{"compound": "SrPdIn2", "space_group": "#63", "method": "r²SCAN", "net spin moment [μB/atom]": 0.00}
{"compound": "YZrSn", "space_group": "#129", "method": "r²SCAN", "remark": "the magnetic order is undecided", "net spin moment [μB/atom]": 0.05}
{"compound": "MgAu2Ga", "space_group": "#194", "method": "r²SCAN", "net spin moment [μB/atom]": 0.00}
{"compound": "Tb8Cu3Te16", "space_group": "#1", "method": "r2SCAN+rVV10", "remark": "4f moments left out", "net spin moment [μB/atom]": 0.00}
{"compound": "DyNiSn4", "space_group": "#65", "method": "r²SCAN", "remark": "4f moments left out", "net spin moment [μB/atom]": 0.00}
{"compound": "KCo(C2H8N2)(CO3)2·H2O", "space_group": "P2/c", "method": "r2SCAN+U+rVV10", "net spin moment [μB/atom]": 0.00}
{"compound": "Pd5Cu2Al", "space_group": "#55", "method": "r²SCAN", "net spin moment [μB/atom]": 0.00}
{"compound": "Zr2Ti2C3", "space_group": "#166", "method": "r²SCAN", "remark": "the magnetic order is undecided", "net spin moment [μB/atom]": 0.00}
{"compound": "rock-salt indium(III) antimonide", "space_group": "#225", "method": "r2SCAN+rVV10", "net spin moment [μB/atom]": 0.00}
{"compound": "BiPdS", "space_group": "#198", "method": "r²SCAN", "net spin moment [μB/atom]": 0.00}
{"compound": "La3P2Se", "space_group": "#164", "method": "r²SCAN", "net spin moment [μB/atom]": 0.00}
{"compound": "Mg4Sb2O9", "space_group": "#2", "method": "r²SCAN", "net spin moment [μB/atom]": 0.00}
{"compound": "AuCu3-type ScIn3", "method": "r²SCAN", "net spin moment [μB/atom]": 0.00}
{"compound": "CdGaSbTe", "space_group": "R3m", "method": "HSE06", "net spin moment [μB/atom]": 0.00}
{"compound": "chalcopyrite CdSiSb2", "method": "HSEsol", "net spin moment [μB/atom]": 0.00}
{"compound": "ErNiSi", "space_group": "#62", "method": "r²SCAN", "remark": "4f moments left out", "net spin moment [μB/atom]": 0.00}